First-principles data

- a-Ga-Zn-O (cation ratio Ga:Zn = 1:2), O atom (bonded to 1 Ga and 2 Zn at 1.83 to 2.00 Å), quenched sample no. 2, free of defects: r2SCAN meta-GGA (remark: such values missed their lab check; a learned potential made the glass) quadrupole coupling C_Q of ¹⁷O 5.16 MHz, field-gradient asymmetry η 0.23